Calculated properties

- Cr3V (space group Cmcm), (0 0 1) face, 6.0 Å slab: DFT (PBEsol) mean density of states in a window of roughly ±0.2 eV centred on EF 1.286 states/eV per atom
- CoFe6 (space group I4/mmm), (0 0 1) face, 9.8 Å slab: DFT (PBEsol) mean density of states in a window of roughly ±0.2 eV centred on EF 0.878 states/eV per atom, spin polarisation of the electronic states near the Fermi level -36.32 %, maximum local spin moment 2.925 Bohr magnetons
- GaCuPt2 (space group I4/mmm), (1 0 0) face, 6.0 Å slab: HISS+SOC mean density of states in a window of roughly ±0.2 eV centred on EF 0.242 states/eV per atom
- Cu2NiLa (space group R3m): DFT (LDA) mean density of states in a window of roughly ±0.2 eV centred on EF 0.560 states/eV per atom, average vF 3.528 10⁵ m/s
- Nb2Rh5Pt5 (space group C2/m), (100) surface, 10.4 Å film: DFT (PBEsol) mean density of states in a window of roughly ±0.2 eV centred on EF 1.108 states/eV per atom
- Ge3C, (11-20) film, about 7 Å thick ({110} on the underlying cubic axes): optPBE-vdW mean density of states in a window of roughly ±0.2 eV centred on EF 0.444 states/eV per atom
- ZnAu4Ge (space group Fddd), (0 1 0) face, 6.7 Å slab: DFT (PBEsol) mean density of states in a window of roughly ±0.2 eV centred on EF 0.447 states/eV per atom
- FeVTa2 (space group Fm-3m), (1 1 0) face, 4.3 Å slab: DFT (PBEsol) mean density of states in a window of roughly ±0.2 eV centred on EF 1.194 states/eV per atom
- Co4NbTi5 (space group P4/mmm), (1 1 0) face, 4.2 Å slab: optB88-vdW mean density of states in a window of roughly ±0.2 eV centred on EF 1.081 states/eV per atom, maximum local spin moment 0.002 Bohr magnetons
- AgAuCaSr (space group F-43m), (1 1 0) face, 10.5 Å slab: DFT (PBEsol) (remark: doubtful) mean density of states in a window of roughly ±0.2 eV centred on EF 0.757 states/eV per atom
- CoTi, film with its surfaces parallel to the (001) planes, thickness ~8 Å, Ir replacing the outermost Co atoms: DFT (PBEsol) mean density of states in a window of roughly ±0.2 eV centred on EF 0.708 states/eV per atom
- Ag2AuPt (space group P-6m2), (11-20) face, 5.6 Å slab: MS-PBEl mean density of states in a window of roughly ±0.2 eV centred on EF 0.528 states/eV per atom